DFT-r2SCAN predicts that MoCrMn₄ (F-43m) has a permittivity at 633 nm (ε1) of 4.9 and a permittivity at 633 nm (ε2) of 28.
DFT-HSE06 gives Rb₂CaZrSe₄ (P2/m) a computed band gap of 1.6 eV.
DFT-r2SCAN gives CaIn (I4/mmm) a field gradient Vzz (In) of -1.26 ×10²¹ V/m², a field gradient's asymmetry (In) of 0.56, a quadrupole coupling size (In) of 23.6 MHz and a highest NQR line (In) of 3.83 MHz.
DFT-r2SCAN gives Cr₂As₃ (C2/m) a volume of 17 Å³/atom.
DFT-r2SCAN gives Ba₅GaRh₂O₁₁ (Pnma) a magnetisation of 0.11 T.
DFT-r2SCAN predicts that Ba3Hf2TiO9 (P-3m1) has a formation energy of -3.6 eV/atom.
DFT-r2SCAN gives Ru₅AuAl₆ (Immm) a states at Fermi level with spin-orbit coupling of 0.32 per eV per atom.
r²SCAN+rVV10 gives KSrNpBr₆ (P-31c) a formation energy of -2.1 eV/atom.
DFT-HSE06 predicts that Hg₅Te₄Se (R3m) has a computed band gap with spin-orbit coupling of 0.00 eV.
DFT-r2SCAN gives Sc4CoCu2Zn (R-3m) a field gradient Vzz (Co) of 1.20 ×10²¹ V/m², a field gradient's asymmetry (Co) of 0.00, a quadrupole coupling size (Co) of 12.2 MHz, a highest NQR line (Co) of 2.60 MHz, a field gradient Vzz (Cu) of -0.51 ×10²¹ V/m² and a field gradient's asymmetry (Cu) of 0.00.
r²SCAN+rVV10 gives NbS₂ (niobium(IV) sulfide) (P6₃/mmc) a volume of 19 Å³/atom.
DFT-r2SCAN gives CaMgGa (P-62m) a volume of 24 Å³/atom.